Simulation summary

- PdAu2Bi2 (C2/m): r²SCAN C_abs/V of a small sphere in water (400–700 nm) 14 μm²/μm³, C_abs/V of a small sphere in water (700–1350 nm) 3.2 μm²/μm³
- cubic MgRhPdGe (F-43m): r²SCAN C_abs/V of a small sphere in water (400–700 nm) 21 μm²/μm³, C_abs/V of a small sphere in water (700–1350 nm) 9.6 μm²/μm³
- hexagonal Mg3Ir (P63cm): r²SCAN C_abs/V of a small sphere in water (400–700 nm) 18 μm²/μm³, C_abs/V of a small sphere in water (700–1350 nm) 5.6 μm²/μm³
- tetragonal VSiTe (P4/nmm): r²SCAN+rVV10 C_abs/V of a small sphere in water (400–700 nm) 10 μm²/μm³, C_abs/V of a small sphere in water (700–1350 nm) 3.4 μm²/μm³
- rhombohedral CoNi2Cu (R-3m): r²SCAN C_abs/V of a small sphere in water (400–700 nm) 15 μm²/μm³, C_abs/V of a small sphere in water (700–1350 nm) 3.5 μm²/μm³
- hexagonal AcIr3Ge2 (P6/mmm): r²SCAN C_abs/V of a small sphere in water (400–700 nm) 20 μm²/μm³, C_abs/V of a small sphere in water (700–1350 nm) 2.8 μm²/μm³
- monoclinic Ca2MgScSe4 (P2/m): r²SCAN C_abs/V of a small sphere in water (400–700 nm) 2.8 μm²/μm³, C_abs/V of a small sphere in water (700–1350 nm) 13 μm²/μm³
- monoclinic La8Zn2Al (C2/m): r²SCAN C_abs/V of a small sphere in water (400–700 nm) 15 μm²/μm³, C_abs/V of a small sphere in water (700–1350 nm) 3.7 μm²/μm³
- hexagonal TiVNi6 (P-6m2): r²SCAN C_abs/V of a small sphere in water (400–700 nm) 7.9 μm²/μm³, C_abs/V of a small sphere in water (700–1350 nm) 2.3 μm²/μm³
- Pt6CuSb (P4/mmm): r²SCAN C_abs/V of a small sphere in water (400–700 nm) 10 μm²/μm³, C_abs/V of a small sphere in water (700–1350 nm) 2.7 μm²/μm³
- HfVB3 (Cmcm): r²SCAN C_abs/V of a small sphere in water (400–700 nm) 13 μm²/μm³, C_abs/V of a small sphere in water (700–1350 nm) 4.8 μm²/μm³
- cubic V6PdGa (Pm-3): r²SCAN C_abs/V of a small sphere in water (400–700 nm) 11 μm²/μm³, C_abs/V of a small sphere in water (700–1350 nm) 3.1 μm²/μm³